Calculated properties

formula & symmetry & theory & remark & energy of mixing from Sc5SiSe5 and Sc5SiS5 in the C2/m structure [meV/atom] \\
\hline
monoclinic S4Sc5SeSi & C2/m & vdW-DF2 & doubtful: it includes the strain energy of another functional's geometry & -1.183 \\
monoclinic S3Sc5Se2Si & C2/m & OFR2 & doubtful: it includes the strain energy of another functional's geometry & 11.51 \\